Calculated properties

According to vdW-DF-cx, Ta5VC6 (space group P-3m1) (+1.5% uniaxial strain along [11-20]) has an electronic DOS in a window of about ±0.4 eV centered on the Fermi energy of 0.367 states/eV per atom.
At the WC level, La2NiIn5Ga5 (space group I-4m2) shows an electronic DOS in a window of about ±0.4 eV centered on the Fermi energy of 0.385 states/eV per atom.
According to WC, Pt2Ge3 (space group #62) has an electronic DOS in a window of about ±0.4 eV centered on the Fermi energy of 0.280 states/eV per atom.
According to PBE, ordered Ta0.5Nb0.5P (space group #156) has an electronic DOS in a window of about ±0.4 eV centered on the Fermi energy of 0.545 states/eV per atom.
According to PBE, Pd2Cd (space group P63/mmc) has an electronic DOS in a window of about ±0.4 eV centered on the Fermi energy of 0.617 states/eV per atom.
According to PBE, γ-cobalt orthosilicate (collinear AFM, moments changing sign from one (001) plane to the next) (remark: doubtful) has an electronic DOS in a window of about ±0.4 eV centered on the Fermi energy of 0.776 states/eV per atom.
At the r2SCAN+SOC level, ReMo2TiS8 (space group #25) shows an electronic DOS in a window of about ±0.4 eV centered on the Fermi energy of 0.397 states/eV per atom.
At the rev-vdW-DF2 level, TaZr2HfSe8 (space group #12) (remark: doubtful) shows an electronic DOS in a window of about ±0.4 eV centered on the Fermi energy of 0.280 states/eV per atom.
According to PBE, Nb2TaP3 (space group #156) has an electronic DOS in a window of about ±0.4 eV centered on the Fermi energy of 0.534 states/eV per atom.
According to LDA, Ni3CoSi2 (space group #11) ((001) plane strained biaxially by +3.6%, remaining dimensions unchanged) has an electronic DOS in a window of about ±0.4 eV centered on the Fermi energy of 0.547 states/eV per atom, a strain energy of 40.02 meV per atom and a mean in-plane normal stress in the tension-positive convention of 15.71 GPa.
At the MS2 level, Nb4Ta3N7 (space group #12) shows an electronic DOS in a window of about ±0.4 eV centered on the Fermi energy of 0.374 states/eV per atom.
At the PBE+D3(BJ) level, ordered TiSSe0.25Te0.75 (space group #6) shows an electronic DOS in a window of about ±0.4 eV centered on the Fermi energy of 0.576 states/eV per atom.
According to PBEsol, Ni4YB (space group #191) has an electronic DOS in a window of about ±0.4 eV centered on the Fermi energy of 0.587 states/eV per atom.
At the LDA level, WMoSe2Te2 (space group Pm) (-1% uniaxial strain along [100]) shows an electronic DOS in a window of about ±0.4 eV centered on the Fermi energy of 0.299 states/eV per atom.
According to rev-vdW-DF2, NbW3S4Te4 (space group #6) (-2.4% (010) biaxial strain) has an electronic DOS in a window of about ±0.4 eV centered on the Fermi energy of 0.340 states/eV per atom.
According to PBEsol, Zr2MoSiO8 (space group #111) (P = 7.5 GPa) has an electronic DOS in a window of about ±0.4 eV centered on the Fermi energy of 0.252 states/eV per atom.
At the LDA level, In (indium) (space group #12) shows an electronic DOS in a window of about ±0.4 eV centered on the Fermi energy of 0.468 states/eV per atom.
According to r²SCAN, Ru2CoNiSi8 (space group Cm) has an electronic DOS in a window of about ±0.4 eV centered on the Fermi energy of 0.262 states/eV per atom.
According to r2SCAN+rVV10, Nb4SSe7 (space group P3m1) (-3% biaxial strain in the (0001) plane) (remark: doubtful) has an electronic DOS in a window of about ±0.4 eV centered on the Fermi energy of 0.649 states/eV per atom.
According to PBE, WHf5N6 (space group #123) has an electronic DOS in a window of about ±0.4 eV centered on the Fermi energy of 0.368 states/eV per atom.
At the GFN1-xTB (tight binding) level, NbSi3C4 (space group #156) (remark: doubtful: the average over energy may be far from the value at the Fermi level itself, and can even change the other way) shows an electronic DOS in a window of about ±0.4 eV centered on the Fermi energy of 0.450 states/eV per atom.
According to rev-vdW-DF2, Sn2CdO3 (space group P4/nmm) (on the lattice of Sn2ZnO3) has an electronic DOS in a window of about ±0.4 eV centered on the Fermi energy of 0.200 states/eV per atom.
According to SCAN, Sn2MoNbS8 (space group #25) (+2.25% (010) biaxial strain) has an electronic DOS in a window of about ±0.4 eV centered on the Fermi energy of 0.376 states/eV per atom.
According to optB88-vdW, MoTa3Te8 (space group #187) (remark: doubtful) has an electronic DOS in a window of about ±0.4 eV centered on the Fermi energy of 0.577 states/eV per atom.